Simulation summary

[r2SCAN] Al₃Cu₄GaLa₂ [P4̄m2]: field gradient Vzz (La) = 5.82 ×10²¹ V/m², field gradient's asymmetry (La) = 0.26, quadrupole coupling size (La) = 29.0 MHz, highest NQR line (La) = 6.17 MHz, field gradient Vzz (Ga) = -3.09 ×10²¹ V/m², field gradient's asymmetry (Ga) = 0.00
[r2SCAN] AlAu₄CaSc₂ [R3̄m]: elastic constant (C11) = 158 GPa, elastic constant (C12) = 66.8 GPa, elastic constant (C13) = 50.5 GPa, elastic constant (C33) = 68.5 GPa, elastic constant (C44) = 22.3 GPa, elastic constant (C14) = -6.8 GPa
[r2SCAN] Sr2Mg2Au [C2/c]: nearest neighbours (Mg–Au) = 2.78 Å, nearest neighbours (Sr–Au) = 3.30 Å
[r2SCAN+rVV10] I₄PuSc [P2/m]: states at the Fermi level = 0.36 per eV per atom
[r2SCAN] In₃Ni [Pnma]: theoretical band gap = 0.0 eV
[HSE06] AmCm₃(PO₄)₄ [Cm]: theoretical band gap = 3.6 eV
[r2SCAN] Eu3S2F4 [I4/mmm]: nearest neighbours (Eu–F) = 2.39 Å, nearest neighbours (Eu–S) = 2.88 Å
[r2SCAN] Al₅CaNi [P4/mmm]: resistivity times mean free path along worst axis = 25.7 ×10⁻¹⁶ Ω m²
[HSE06] Br₄CaYb [C2/m]: theoretical band gap = 3.3 eV
[HSE06] BaCo₂(PO₄)₂·H₂O [C2]: sizes of the largest moments within atomic spheres (Co) = 2.61 μB
[r2SCAN] Ba₂Co₃N₂ [Cmce]: hole mass (along a) = 0.44 m_e, hole mass (along c) = 0.66 m_e, hole mass (along b) = 2.6 m_e
[r2SCAN] Ca3Ga2O6 [I4/mmm]: mean Bader basin volume (Ca) = 11.8 Å³, mean Bader basin volume (Ga) = 7.8 Å³, mean Bader basin volume (O) = 13.9 Å³
[r2SCAN+rVV10] C₁₁H₁₁NOS₂ [P1̄]: electrons per atom (filled shells, N 2p) = 3.5, band centre from the valence band top (filled shells, N 2p) = -7.47 eV, electrons per atom (filled shells, S 3p) = 4.1, band centre from the valence band top (filled shells, S 3p) = -3.15 eV
[r2SCAN] Pt5B2 [C2/c]: bulk modulus = 241 GPa
[r2SCAN] Mn₅Si₃Y [Cmcm]: volume = 15 Å³ per atom
[r2SCAN] Li4AlRhO6 [C2]: states at the Fermi level = 0.19 per eV per atom
[r2SCAN] LaNiP₂Pd [P4/nmm]: states at the Fermi level per eV per atom of its element (La 5d) = 0.25, states at the Fermi level per eV per atom of its element (La 4f) = 0.080, states at the Fermi level per eV per atom of its element (Ni 3d) = 0.32, states at the Fermi level per eV per atom of its element (Pd 4d) = 0.40, states at the Fermi level per eV per atom of its element (P 3p) = 0.30
[r2SCAN] AlCu₈ [I4/mmm]: mean Bader charge (Cu) = -0.21 e, mean Bader charge (Al) = 1.66 e
[r2SCAN] Ga₂Ti₃W [P4/mmm] (remark: metallic, and in good metals electrons carry most of the heat): bulk over shear modulus = 2.37, longitudinal sound speed = 5.30 km/s, transverse sound speed = 2.76 km/s, mean sound speed = 3.08 km/s, Debye temperature = 366 K, minimum lattice thermal conductivity = 0.96 W/(m K)
[r2SCAN] Pd₉SnY₂ [P4/mmm]: reflectance (450 nm) = 55 %, reflectance (550 nm) = 53 %, reflectance (633 nm) = 53 %, reflectance (650 nm) = 53 %
[r2SCAN] SrIrAl9 [P63/mmc]: volume = 19 Å³ per atom
[r2SCAN] CuPd₁₂Y₃ [P4/mmm]: mean Bader charge (Y) = 1.74 e, mean Bader charge (Pd) = -0.46 e, mean Bader charge (Cu) = 0.30 e
[r2SCAN] CrNaP₂S₇ [C2]: net magnetic moment = 0.0 μB per atom
[r2SCAN+U] BaMn₂NdO₅ [P4/mmm] (remark: metallic, and in good metals electrons carry most of the heat): bulk over shear modulus = 1.78, longitudinal sound speed = 6.00 km/s, transverse sound speed = 3.40 km/s, mean sound speed = 3.78 km/s, Debye temperature = 472 K, minimum lattice thermal conductivity = 1.3 W/(m K)